compound, symmetry, case, method, remark, result, expt.
"scission of a ring bond in cyclo[CCHCHCHCH]*, yielding CHCHCHCHC*, on Co(0001)", -, -, harmonic transition-state theory on RPBE//rev-vdW-DF2, -, log10(k_f/s⁻¹) at 200 °C 7.5; log10(k_f/s⁻¹) at 300 °C 8.4; log10(k_f/s⁻¹) at 400 °C 9.0; decadic logarithm of the backward rate coefficient in s⁻¹ at 300 °C 5.2, -
cyclo[CH2CH2CH2CH2CH2CH2] on the Si termination of tetragonal WSi2(112), -, -, rev-vdW-DF2, this method missed its lab check on binding energies, Gibbs adsorption energy within the harmonic approximation at 200 °C and 10 Pa 0.65 eV; Gibbs adsorption energy within the harmonic approximation at 300 °C and 10 Pa 0.87 eV; Gibbs adsorption energy within the harmonic approximation at 400 °C and 10 Pa 1.09 eV, -
the reaction CCHCHCHC* → CHCHC* + CHC* on Rh(211), -, -, optB88-vdW//rev-vdW-DF2, not checked against measurements, "reaction energy relative to isolated adsorbed species, without coadsorbate interactions -0.01 eV", -
reaction Ni(dmap)2* → Ni(CH3N(CH3)CHCH(CH3)O)(dmap)* + H* on Si-terminated NiSi2(111), -, dmap: 1-dimethylamino-2-propoxide, harmonic transition-state theory on optB88-vdW//rev-vdW-DF2, the same calculation in rev-vdW-DF2 missed its lab check on barriers, "log10(k_f/s⁻¹) at 200 °C -6.4; log10(k_f/s⁻¹) at 300 °C -3.0; log10(k_f/s⁻¹) at 400 °C -0.6; log10 of the backward rate constant in site⁻¹ s⁻¹ at 300 °C and unit coverages -17.2; log10 γ at 300 °C, γ = reaction probability per gas-surface collision -7.4", -
amorphous-phase InGaZnO4, -, "O atom (bonded to 2 In and 2 Zn; 3.44 Å from the defect) at interstitial H (charge -1; as H on metal; nearest metals Zn at 1.6 Å, In at 2.0 Å, Zn at 2.5 Å, Zn at 2.5 Å and Ga at 3.0 Å)", LAK on r²SCAN geometries, such values missed their lab check; a learned potential made the glass; usually not the lowest form at this charge, ¹⁷O quadrupole coupling constant (C_Q) 2.00 MHz, -
otherwise H-passivated Ge(110) surface, -, "reaction SiH2I2(g) → SiH2I* + I* (dissociative adsorption) at two bonded surface atoms (bare Ge and bare Ge), 1.36 nm² cell", transition-state theory on HSE06-D3(BJ)//r²SCAN+rVV10, r2SCAN+rVV10 missed its lab check on barriers, "decadic logarithm of the rate per available site in 1/s, from the gas phase over the barrier, at 1 Torr and 400 °C 4.3; decadic logarithm of the rate per available site in 1/s, from the gas phase over the barrier, at 1 Torr and 500 °C 3.8; log10 k (s⁻¹) for barrier crossing from the adsorbed state, 300 °C 10.8; log10 k (s⁻¹) for barrier crossing from the adsorbed state, 400 °C 10.9; log10 k (s⁻¹) for barrier crossing from the adsorbed state, 500 °C 11.1", -
otherwise hydrogen-terminated Si(110) surface, -, "band of the umbrella of SiH3 bonded to Si (one mode per cell) at the reacting site before the step Si2H5* → SiH* + SiH4(g) (at two bonded surface atoms (Si-Si2H5 and Si-H)), 1.3 nm² cell", DFT (PBEsol), "not checked against measurements; rough, from few k-points", "absolute IR intensity A per cell (E ∥ surface, both directions summed) 240 km/mol", -
gas-phase ion-pair formation e⁻ + TeCl(NMe2) → Te(NMe2)⁺ + Cl⁻ + e⁻, -, -, r²SCAN-D4//ωB97X-D3(BJ), not checked against measurements, 0 K thermochemical threshold energy 6.61 eV, -
gas-phase ion-pair formation e⁻ + Mo(C2Me2)(CO)4 → Mo(C2Me2)(CO)3⁻ + CO⁺ + e⁻, -, C2Me2: 2-butyne, PBE0-D3(BJ)//ωB97X-D3(BJ), not checked against measurements, 0 K thermochemical threshold energy 13.96 eV, -
"Hf(OEt)4 adsorbed on dried amorphous SiO2, with strained, exposed Si and 1.4 free OH per nm²", -, "coverage 0.34 per nm², intact", r²SCAN+rVV10, "one small patch, and a learned potential made the glass; the surface is metastable, as it has a lower form; at best metastable, as a reacted form is lower in r2SCAN+rVV10", "q_ads (Bader, net) -0.04 e; adsorption-induced vacuum level shift -0.77 eV", -
gas-phase reaction VCl3(hmds) → VCl3 + hmds, -, hmds: bis(trimethylsilyl)amido, a collision-limit estimate on ωB97M(2)//PBE0-D3(BJ), not checked against measurements, log10 of the upper-bound first-order rate constant (s⁻¹) in the high-pressure limit at 200 °C -17.1; log10 of the upper-bound first-order rate constant (s⁻¹) in the high-pressure limit at 300 °C -10.5; log10 of the upper-bound first-order rate constant (s⁻¹) in the high-pressure limit at 400 °C -5.8, -
tetragonal (P42/nmc) Hf0.5Zr0.5O2 with Gd on 12.5% of the cation sites and Nb on 12.5% of the cation sites, -, "stress-free, one quasi-random Hf12Zr12Gd4Nb4O64 cell", HSE06 on r²SCAN+rVV10 geometries, the same calculation in r2SCAN+rVV10 missed its lab check, ΔE relative to the polar Pca2_1 phase -20.0 meV per formula unit, -
free-standing rhombohedral (R3) HfO2(111) slab with 5 cation layers, -, "indexed on a 5.1 × 5.1 × 5.1 Å cell, with 1 × (OH⁻ added on the positive face and H⁺ added on the negative face) per 44 Å² cell, faces named by its polarization as cut", one-shot HSE06 on r²SCAN+rVV10 orbitals and geometries, not checked against measurements, "bulk energy difference ΔE, parent phase minus monoclinic (P21/c) phase 211.0 meV per cation", -
reaction N2* → 2 N* on Ru/Si-terminated CsCl-type RuSi(110), -, -, optB88-vdW//rev-vdW-DF2, the same calculation in rev-vdW-DF2 missed its lab check; a much lower path may exist, "transition-state energy relative to the adsorbed reactant 2.58 eV; transition-state level on the energy profile, with the gas-phase reactant as zero 2.05 eV", -
4H-silicon carbide, -, "W on the Si site (W_Si), 4H polytype, charge +1, spin 1/2, on the quasi-cubic site of Si, about Cs symmetry, nucleus: Si with 4 C at 1.88 to 1.89 Å, 3.18 Å from the atom with the most spin", PBEsol on HSE06 geometries, -, integrated spin magnetization in the atom's Voronoi volume 0.024 electrons, -
beta-brass (CuZn), Pm-3m, -, DFT (PBEsol), -, lattice constant a 2.909 Å, a = 2.945 Å (CsCl type)
the reaction SiH2Cl2* → SiH2Cl* + Cl* on Si-terminated ZrSi2(021) (axes c < a < b), -, -, harmonic transition-state theory on RPBE//rev-vdW-DF2, DFT didn't follow the whole path, "log10 of the backward rate constant in site⁻¹ s⁻¹ at 300 °C and unit coverages -0.7; log10 γ at 300 °C, γ = reaction probability per gas-surface collision -8.5", -
"vacancy-compensated Ga-doped Pca2₁ Hf0.5Zr0.5O2, Ga on 6.25% of cation sites and vacancies on 1.56% of O sites", -, "(001) film at 0% biaxial strain, one quasi-random Hf15Zr15Ga2O63 cell, single domain, axis 1 the long one and 3 along the polarization as counted from fluorite", DFT (LDA), not checked against measurements, "d33,eff of a clamped film along the film normal -3.07 pm/V", -
hydrogenated amorphous silicon carbon nitride (SiCN:H) with 39 at.% H (model composition Si36N22C28H54), -, "reaction Si-C + H2O → Si-OH + H-C of one molecule with one Si-C bond, mean over 3 typical bonds", PBE0-D3(BJ) on r²SCAN+rVV10 geometries, "barely checked against measurements; the glass is a bond-switching model; probably about 0.2 eV too low, to judge by coupled cluster on molecules", TS energy (relative to the isolated molecule and bare glass) 2.39 eV; ΔE‡ relative to the molecule's lowest minimum beside the bond 2.72 eV, -
gaseous TeCl(NCO), -, name: chloro(isocyanato)tellurium, B2GP-PLYP-D3(BJ)//ωB97X-D3(BJ), not checked against measurements, VIE 8.70 eV; first adiabatic ionization energy 8.61 eV; EA_vert 0.86 eV; adiabatic electron affinity 2.69 eV; anion vertical detachment energy 3.81 eV, -
Si-N bond breaking in silicon nitride (modeled by the cluster Si(NHSiH3)2F-NHSiH3) by an aqueous etchant of HF plus H3PO4, -, "3 further explicit waters, etchant at 1 mol/L, its parts already together, associative path", LC-ωPBE-D3(BJ)/SMD//B3LYP-D4, this method missed its lab check, "G_rel of the 3rd intermediate (adduct, T = 25 °C, zero at isolated reactants) -23.7 kJ/mol; ΔG_TS4 relative to the sum of the isolated reactants (transfer of 2 H, T = 25 °C) -18.5 kJ/mol; relative Gibbs energy of intermediate 4 (adduct, 25 °C, separated reactants taken as zero) -53.9 kJ/mol; free energy of TS5 (Si-N bond breaking) at 25 °C with respect to the separated reactants -9.8 kJ/mol; ΔG of the product complex vs. separated reactants (25 °C) -46.4 kJ/mol", -
cubic diamond (carbon), -, "Al–vacancy defect pair (Al_C–Vac_C), in its lowest form at each charge", DFT (r2SCAN), -, "(−1/0) CTL above the VBM 0.97 eV; pressure coefficient of ε(0/-1) − E_V 0 meV/GPa; pressure dependence of the (0/-1) level depth below E_C, d(E_C − E_T)/dP 5 meV/GPa", -
amorphous Ga-Zn oxide (Ga:Zn = 1:1), -, "O atom (bonded to 2 Ga and 2 Zn; 3.61 Å from the defect) at an O vacancy (charge +2; the missing O was bonded to 2 Ga and 2 Zn; nearest metals Ga at 2.5 Å, Zn at 2.6 Å, Zn at 3.0 Å, Ga at 3.1 Å and Zn at 3.1 Å)", DFT (r2SCAN), "not checked against measurements; a learned potential made the glass; without the cell's charged background, about 0.2 eV higher per unit of positive charge; with the core hole its sign may differ", O 1s XPS binding energy shift (initial-state approximation) referenced to the mean of all O sites in the defect-free film 0.31 eV; defect-induced initial-state shift in the O 1s binding energy of the same atom 0.21 eV, -
gas-phase reaction [GaH2(OEt)]2 → 2 GaH2(OEt), -, -, r²SCAN-D4//PBE0-D3(BJ), not checked against measurements, dissociation enthalpy ΔH at 298 K 193.3 kJ/mol, -
interstitial F in amorphous In-Zn oxide (In:Zn = 1:3), -, "mean over sites, Fermi level at the conduction band minimum, against ½F2", DD-PBE0, a learned potential made the glass; not checked against measurements, E_f (q = -1) -3.06 eV, -
N on O's site in amorphous In-Zn oxide (In:Zn = 2:1), -, "at an O site originally bonded to In at 2.05 Å, In at 2.11 Å, In at 2.13 Å, Fermi level at the conduction band minimum, against ½N2 and ½O2", DD-PBE0, "a learned potential made the glass; not checked against measurements, and a related check on crystals missed; one site in one model", E_f (q = +1) 5.42 eV; E_f (q = -1) 3.86 eV, -
Al(C2H5)2Cl adsorbed on Al/Rh-terminated RhAl(110), -, -, r²SCAN+rVV10//rev-vdW-DF2, the same calculation in rev-vdW-DF2 missed its lab check, "adsorption energy E_ads (negative = bound) -2.06 eV; energy of formation from Al(s), CH4(g), HCl(g) and H2(g) -0.05 eV", -
Al/Ir-terminated IrAl(110) with adsorbed CHCCHCCH, -, -, rev-vdW-DF2, -, "d_min(C–Ir), adsorbate C to surface Ir 2.10 Å; d_min(C–Al), adsorbate C to surface Al 2.18 Å; intra-adsorbate C–H bond length 1.10 Å; length of the longest C-C bond within the adsorbed species 1.49 Å", -
SiSiSi adsorbed on Ru(0001), -, -, optB88-vdW//rev-vdW-DF2, "the same calculation in rev-vdW-DF2 missed its lab check; an adsorbate's atoms are at most weakly bonded to each other; some starts fell apart, so it may be short-lived", reaction energy of formation from gaseous SiH4 and gaseous H2 -3.14 eV, -
reaction Ta(CH3C(CH2)(CH3)N)* → Ta* + CH3C(CH2)(CH3)N* on N-terminated ε-TaN(10-11), -, -, RPBE//rev-vdW-DF2, this method puts whole depositions too far uphill, "reaction energy relative to isolated adsorbed species, without coadsorbate interactions 0.80 eV", -
O-vacancy defect near the interface between HfO2 and Si(001), -, "2.7 Å into the amorphous HfO2 from interface 1, the upper (001) face of Si against HfO2, at a site bonded to 3 Hf, Fermi level at the VBM of Si, against O2 molecules", HISS, one site in one model; a nearby site is lower; a lower state of another sort isn't counted; not converged with the cell's size; a lower structure may be missing; not checked against measurements, E_f (q = +2) 3.33 eV, -
"wurtzite AlN with Y on 16.7% of the cation sites, with the dopants filling whole columns along c", -, "stress-free, Al40Y8N48 cell", DFT (LDA), the same calculation in r2SCAN+rVV10 missed its lab check, kt2 (electromechanical coupling) 10.1 %, -